Computed values

| crystal | symmetry | theory | result |
|---|---|---|---|
| NiPt | R-3m | DFT (r2SCAN) | interband part of Im ε(ω) at a photon energy of 3 eV 10; interband part of Im ε(ω) at a photon energy of 5 eV 5.0 |
| V8Os | I4/mmm | DFT (r2SCAN) | interband part of Im ε(ω) at a photon energy of 3 eV 26; interband part of Im ε(ω) at a photon energy of 5 eV 9.8 |
| Nb3Ru4Al | P4/mmm | DFT (r2SCAN) | interband part of Im ε(ω) at a photon energy of 0.5 eV 49; interband part of Im ε(ω) at a photon energy of 0.75 eV 54; interband part of Im ε(ω) at a photon energy of 1 eV 40; interband part of Im ε(ω) at a photon energy of 1.25 eV 24; interband part of Im ε(ω) at a photon energy of 1.5 eV 23; interband part of Im ε(ω) at a photon energy of 2 eV 27 |
| HfNb2Al2 | P4/mbm | DFT (r2SCAN) | interband part of Im ε(ω) at a photon energy of 3 eV 16; interband part of Im ε(ω) at a photon energy of 5 eV 10 |